DFT results

Formula & Symmetry & System & Method & Remark & Result \\
\hline
MoP & P-6m2 & +3% biaxial strain in the (11-20) plane & DFT-LDA & - & frequency of the lowest Γ-point optical mode (negative values denote imaginary frequencies) 377.6 1/cm \\
PdIn2 intermetallic & I4/mcm & - & MACE-MPA-0 (machine-learned potential) & - & frequency of the lowest Γ-point optical mode (negative values denote imaginary frequencies) 65.78 1/cm \\
rubidium lutetium telluride RbLuTe2 & R-3m & - & GGA-PBEsol & - & frequency of the lowest Γ-point optical mode (negative values denote imaginary frequencies) 63.23 1/cm; ⟨ε∞⟩ 6.922; long-wavelength refractive index n∞ averaged over polarisation directions 2.631; refractive index difference ne − no -0.447 \\
magnesium tin tungsten oxide MgSn2WO6 & R3 & - & HSE & doubtful & frequency of the lowest Γ-point optical mode (negative values denote imaginary frequencies) 40.04 1/cm \\
BeZnS2 & P-4m2 & +3% uniaxial strain along [001] & GGA-PBEsol & - & frequency of the lowest Γ-point optical mode (negative values denote imaginary frequencies) 143.6 1/cm; lattice thermal conductivity (κxx + κyy + κzz)/3 at 300 K 27.69 W/mK; lattice thermal conductivity perpendicular to the c axis at 300 K 31.10 W/mK; κL along the c axis at 300 K 20.86 W/mK; average lattice thermal conductivity of the isotopically pure crystal at 300 K 30.69 W/mK \\
calcium palladium ruthenium silicide CaPdRuSi2 & I-4m2 & - & r²SCAN & - & frequency of the lowest Γ-point optical mode (negative values denote imaginary frequencies) 162.0 1/cm \\
L12-ordered Pt3Co & - & - & GGA-PBEsol & - & frequency of the lowest Γ-point optical mode (negative values denote imaginary frequencies) 120.3 1/cm \\
Sn2PbZnP3Sb & P1 & - & r²SCAN & - & frequency of the lowest Γ-point optical mode (negative values denote imaginary frequencies) 55.48 1/cm \\
Bi2Ti4Sb5As & Amm2 & under biaxial strain of +2.4% in the (010) plane & PET-OMat-S (machine-learned potential) & - & frequency of the lowest Γ-point optical mode (negative values denote imaginary frequencies) 54.85 1/cm \\
rubidium copper iodide Rb3CuI2 & Immm & under biaxial strain of +1.5% in the (001) plane & DFT-LDA & - & frequency of the lowest Γ-point optical mode (negative values denote imaginary frequencies) 33.70 1/cm \\
yttrium scandium aluminum nitride Y2Sc2AlN5 & R3m & -1% uniaxial strain parallel to [1-100] & r²SCAN & - & frequency of the lowest Γ-point optical mode (negative values denote imaginary frequencies) 103.2 1/cm \\
hexagonal boron nitride & - & uniaxially strained by +1% along [11-20], zero transverse strain & GFN1-xTB (tight binding) & - & frequency of the lowest Γ-point optical mode (negative values denote imaginary frequencies) 11.27 1/cm \\